First-principles data

Formula	Symmetry	Case	Functional	E<sub>f</sub> [eV/atom]	measured
BaOsIr5P2	P4/mmm	-	PBE	-0.5	-
AgCa<sub>2</sub>YSe<sub>4</sub>	I4/mmm, No. 139	-	r²SCAN+rVV10	-1.9	-
CsI	P6<sub>3</sub>/mmc, No. 194	-	HSE06	-1.7	CsI (Pm-3m): formation enthalpy = -337 kJ/mol (298 K)
CoMn<sub>3</sub>Te<sub>4</sub>	P-42m, No. 111	-	r²SCAN+rVV10	-0.4	-
AgCuO<sub>2</sub>	P6<sub>3</sub>/mmc, No. 194	-	r2SCAN	-0.5	-
Cs<sub>4</sub>Ti<sub>2</sub>Si<sub>2</sub>S<sub>11</sub>	P1, No. 1	non-spin-polarized	r²SCAN+rVV10	-1.3	-
Zr2SBr2	R-3m	-	r²SCAN+D3	-1.6	-
LiSr<sub>2</sub>Ni<sub>3</sub>	P6<sub>3</sub>/mmc, No. 194	non-spin-polarized	r2SCAN	0.0	-